Calculated properties

4H-SiC (P63mc), S on C's site next to a vacancy of Si, 4H polytype, charge 0, spin 1, on the hexagonal site of C and the hexagonal site of Si, about Cs symmetry, nucleus: Si with 4 C at 1.83 to 1.91 Å, 1.83 Å from the atom with the most spin, mean of 2 alike, the higher in isotropic coupling's size of 2 such | DD-PBE0 on HSE06 geometries (remark: the isotropic part lacks core polarization) | isotropic hyperfine interaction with the ²⁹Si nucleus 12.2 MHz | ²⁹Si dipolar hyperfine coupling T (A∥ = a_iso + 2T) -0.49 MHz
alpha-alumina, zinc–silicon complex (ZnAl–SiAl), charge -1, spin 1/2, about C1 symmetry, nucleus: Si with 3 O at 1.68 to 1.74 Å, part of the defect and with the most spin | HSE (remark: this charge is never the stable one; the isotropic part lacks core polarization) | isotropic hyperfine interaction with the ²⁹Si nucleus -2510 MHz | ²⁹Si dipolar hyperfine coupling T (A∥ = a_iso + 2T) -46.9 MHz
HfZrO4 (Pc), Si on Hf's site next to interstitial H, polar orthorhombic phase, Hf and Zr in alternate (001) planes, charge 0, spin 1/2, about C1 symmetry, nucleus: Si with 3 O at 1.64 to 1.66 Å, part of the defect and with the most spin | r2SCAN on HSE06 geometries (remark: this charge is never the stable one; the isotropic part lacks core polarization) | isotropic hyperfine interaction with the ²⁹Si nucleus -1080 MHz | ²⁹Si dipolar hyperfine coupling T (A∥ = a_iso + 2T) -55.4 MHz
β-silicon nitride, substitutional vanadium impurity at the silicon site, charge 0, spin 1/2, about Cs symmetry, nucleus: Si with 4 N at 1.72 to 1.74 Å, 3.05 Å from the atom with the most spin, mean of 2 alike | DD-PBE0 on HSE06 geometries (remark: the isotropic part lacks core polarization) | isotropic hyperfine interaction with the ²⁹Si nucleus -20.0 MHz | ²⁹Si dipolar hyperfine coupling T (A∥ = a_iso + 2T) -1.18 MHz